First-principles data

| Compound | Functional | Remark | Theoretical electronic band gap of the slab model [eV] |
|---|---|---|---|
| amorphous SiO2/largely crystalline HfO2 with a layer of Al-Be oxide containing 50% Al and 50% Be at a coverage of 3.6×10¹⁴ cations/cm² | r²SCAN with HSE06's opening | a learned potential made the glass; this method failed its lab check | 5.031 |
| amorphous-SiO2/mostly crystalline HfO2 interface with an oxide layer of Ga and W in a 75:25 ratio | r²SCAN with HSE06's opening | a learned potential made the glass | 4.212 |
| amorphous-SiO2/mostly crystalline HfO2 interface with an oxide layer of Dy and Sr in a 50:50 ratio | r²SCAN with HSE06's opening | a learned potential made the glass; 4f levels left out | 4.834 |
| amorphous SiO2/largely crystalline HfO2 with an oxide layer of 75% La and 25% P | r²SCAN with HSE06's opening | a learned potential made the glass | 4.917 |